At the PET-OMAD-S (machine-learned potential) level, Ti2ZrMoN4 in P-6m2 shows a volume of 10.2 Å³ per atom. At the r2SCAN level, Ag2HgSiTe4 in Pmn21 (remark: without LO-TO splitting) shows a highest zone-center phonon of 354 cm⁻¹. According to MACE-MPA-0 (machine-learned potential), BaAgGa3 in I4mm ((001) biaxial strain, ε = +1.6%) has an energy relative to the unstrained cell of 2.023 meV/atom and a mean in-plane stress, positive in tension of 0.849 GPa. According to HSE06, TiPtAl2 in Fm-3m has a computed band gap of 0.00 eV.